First-principles data

crystal	functional	remark	thermochemical threshold E<sub>th</sub>(0 K) [eV]
the gas-phase ion-pair formation e⁻ + InF(OH) → In(OH)⁺ + F⁻ + e⁻	r²SCAN-D4//ωB97X-D3(BJ)	not checked against measurements	8.72